Simulation summary

- Tl5BiGe2I12 in R3: HSE06 with spin-orbit coupling band gap with spin-orbit coupling in HSE06 1.80 eV, spin splitting at the valence edge in HSE06 7 meV, Rashba coefficient of the valence edge in HSE06 0.11 eV Å, share of the valence edge's spins on one axis in HSE06 78 %, overall share of the valence edge's spins on one axis in HSE06 75 %, spin splitting at the conduction edge in HSE06 87 meV
- PtSnSe in Pca21: HSE06 with spin-orbit coupling band gap with spin-orbit coupling in HSE06 0.71 eV, spin splitting at the valence edge in HSE06 41 meV, spin splitting at the conduction edge in HSE06 69 meV, valley splitting of the valence edge in HSE06 41 meV, excess of the least direct gap over the band gap with spin-orbit coupling in HSE06 0.46 eV
- LuPaO4 in P4/mmm: HSE06 with spin-orbit coupling band gap with spin-orbit coupling in HSE06 3.90 eV, spin splitting at the valence edge in HSE06 0.000 meV, Rashba coefficient of the valence edge in HSE06 0.00 eV Å, spin splitting at the conduction edge in HSE06 0.000 meV, Rashba coefficient of the conduction edge in HSE06 0.00 eV Å, valley splitting of the valence edge in HSE06 0.000 meV
- AtO3H in P212121: HSE06 with spin-orbit coupling band gap with spin-orbit coupling in HSE06 2.56 eV, spin splitting at the valence edge in HSE06 26 meV, Rashba coefficient of the valence edge in HSE06 0.23 eV Å, share of the valence edge's spins on one axis in HSE06 100 %, overall share of the valence edge's spins on one axis in HSE06 100 %, spin splitting at the conduction edge in HSE06 122 meV